N_i in a stack of amorphous Al₂O₃ between Mo(110) electrodes at 6.2 excess O per square nanometre, interface 1, 6.8 Å from the electrode's outermost plane, within the amorphous Al₂O₃, 8.9×10¹³ per cm² by HSE06 (remark: one site in one model; another charge is nearly as low) → charge state at the electrode's Fermi level -3 e, number of Bader electrons that the electrode gains from the defect -1.33, length of the N atom's shortest bond, to Al 1.780 Å, Bader charge of the N atom -2.38 e